DFT results

monoclinic Br6 Cs3 In1 (space group P2_1/c, monoclinic)
functional: r2SCAN+rVV10
magnetic moment: 0.00 μ_B/atom